[r²SCAN] MgZnGeSe3S (P1): electron effective mass m* = 0.25 mₑ
[r²SCAN] chalcopyrite CuGaSe2, +0.75% biaxial strain in the (110) plane: minimum optical phonon frequency ω_min at the Γ point (imaginary modes negative) = 65.95 cm⁻¹
[HSE] BaCa4Bi2O2 (Pmm2, #25): volume per atom = 26 Å^3/atom
[AM05] BaSrBi2S5 (Cm): E_form = -1.1 eV atom⁻¹
[r²SCAN] ordered Cd0.4Hg0.2Zn0.4Te (R3m, #160): mass per unit volume = 6.086 g cm⁻³, mean nearest-neighbor separation = 2.729 Å, unit-cell parameter a = 4.501 Å, c = 55.71 Å, mean distance between the tellurium site and the 4 closest atoms = 2.768 Å
[HISS] Mg3AlN3 (P4/mmm, #123): minimum optical phonon frequency ω_min at the Γ point (imaginary modes negative) = 130.2 cm⁻¹
[HSE] chalcopyrite CuGaTe2 (I-42d), +1.5% uniaxial strain along [001]: minimum optical phonon frequency ω_min at the Γ point (imaginary modes negative) = 58.18 cm⁻¹
[HSE] Ta4Ni3 (P6/mmm, #191) (remark: doubtful: it includes the strain energy of another functional's geometry): E_form = -0.1 eV atom⁻¹